Simulation summary

We ran MACE-MPA-0 (machine-learned potential) on TaSbS5 [I4mm] and found that its energy of formation is -0.11 eV/atom. We ran PET-OMat-S (machine-learned potential) on FeTe [P6_3/mmc] and found that its energy of formation is 0.18 eV/atom.